DFT results

Calculations on Zr<sub>2</sub>CuGeSi<sub>3</sub> (space group Cmcm) with r²SCAN yield a ΔE<sub>f</sub> of -0.58 eV/atom.
Calculations on Hf<sub>3</sub>SnO<sub>8</sub> (space group I-42m) with r²SCAN yield a ΔE<sub>f</sub> of -3.28 eV/atom.
With r²SCAN, we obtain for KLiSe (space group P4/nmm) an electronic part of the relative permittivity at the r²SCAN level of 3.72.
In the lab, Mo (Im-3m) shows a shear modulus of 126 GPa (polycrystal, 293 K) and a Young's modulus of 324 GPa (bcc, 298 K). Calculations on Mo (space group Im-3m) with LDA yield a G of 129 GPa and a Young's modulus (Y) of 337 GPa.